Calculated properties

Q: What does DFT-LDA give for BaSr3Zn2As2Sb2 (space group Pm)?
A: The formation energy referenced to the P21/m phases of Ba2ZnAsSb and Sr2ZnAsSb is 4.030 meV per atom.